- WVTa (space group Imma, no. 74): r2SCAN quadrupole coupling size (V) 2.97 MHz, highest NQR line (V) 0.630 MHz, field gradient Vzz (W) 6.66 ×10²¹ V/m², field gradient's asymmetry (W) 0.76